Compound; Space group; Case; Method; Ionization potential [eV]
MgZnSi2As4; I-4; (110) surface, ending in MgSiAs2 over As, from the bulk band edges; r²SCAN; 5.09
triclinic KZn(HPO₄)(H₂PO₄)·H₂O; P1̄; (100) slab, H termination above O (out of HO₂), HO (out of HO₂) and HO, from the bulk band edges; r²SCAN; 7.99